DFT results

[LAK on r2SCAN geometries] a-In-Zn-O (cation ratio In:Zn = 2:1), O atom (bonded to 4 Zn; 2.71 Å from the defect) at interstitial H (charge +1; as a hydroxyl; nearest metals Zn at 2.4 Å, Zn at 2.5 Å, Zn at 2.5 Å, In at 2.8 Å and Zn at 2.9 Å) (remark: such values missed their lab check; a learned potential made the glass): quadrupole coupling C_Q of ¹⁷O = 1.61 MHz
[LAK on r2SCAN geometries] amorphous Ga-Zn oxide (Ga:Zn = 1:1), O atom (bonded to 1 Ga and 2 Zn; to 1 Ga and 3 Zn without the defect; 3.24 Å from the defect) at an O vacancy holding one H (charge -1; as H on metal; the missing O was bonded to 1 Ga and 2 Zn; nearest metals Zn at 1.5 Å, Zn at 2.1 Å, Ga at 2.7 Å, Ga at 2.9 Å and Ga at 3.4 Å) (remark: such values missed their lab check; a learned potential made the glass; metals trap two of the electrons): quadrupole coupling C_Q of ¹⁷O = 3.22 MHz
[HSE06 on r2SCAN geometries] a-Ga-Zn-O (cation ratio Ga:Zn = 2:1), O atom (bonded to 2 Ga and 2 Zn; to 2 Ga and 1 Zn without the defect; 3.05 Å from the defect) at interstitial H (charge -1; as a hydroxyl; nearest metals Ga at 2.5 Å, Ga at 2.5 Å, Ga at 2.6 Å, Ga at 3.0 Å and Ga at 3.1 Å) (remark: such values missed their lab check; a learned potential made the glass; metals trap two of the electrons; includes a lasting rearrangement of the glass): quadrupole coupling C_Q of ¹⁷O = 3.47 MHz
[LAK on r2SCAN geometries] a-In-Ga-O (cation ratio In:Ga = 1:2), O atom (bonded to 3 Ga; 3.36 Å from the defect) at an O vacancy holding one H (charge +1; as H on metal; the missing O was bonded to 3 In and 1 Ga; nearest metals Ga at 1.9 Å, In at 2.1 Å, In at 2.3 Å, In at 2.7 Å and In at 3.6 Å) (remark: such values missed their lab check; a learned potential made the glass): quadrupole coupling C_Q of ¹⁷O = 4.46 MHz